First-principles data

formula & symmetry & system & method & remark & result \\
\hline
Rb2VCl3F & Immm & - & HSE06 & not the ground state & lowest optical phonon frequency at Γ (imaginary shown as negative) 47.23 cm-1 \\
Sr4PtPd & C2/m & on the lattice of Ba4PtPd & r2SCAN & - & lowest optical phonon frequency at Γ (imaginary shown as negative) 43.24 cm-1 \\
W2Ti2S7Se & P3m1 & - & r2SCAN+D3(BJ) & - & lowest optical phonon frequency at Γ (imaginary shown as negative) 15.09 cm-1 \\
LiNbO2 & R3m & - & PBEsol & - & lowest optical phonon frequency at Γ (imaginary shown as negative) 197.6 cm-1; mean clamped-ion dielectric constant 8.441; directionally averaged lattice thermal conductivity κ_L at room temperature 24.07 W m⁻¹ K⁻¹; lattice contribution to the thermal conductivity normal to the c axis at room temperature 32.22 W m⁻¹ K⁻¹; κ_L along the c axis at room temperature 7.780 W m⁻¹ K⁻¹; isotopically pure lattice thermal conductivity κ_pure at room temperature, averaged over x, y and z 24.35 W m⁻¹ K⁻¹ \\